Simulation summary

AM05 gives CoRu (space group P4/mmm) (remark: doubtful: it includes the strain energy of another functional's geometry) an energy of mixing from Co and Ru in the Fm-3m structure of 75.56 meV/atom.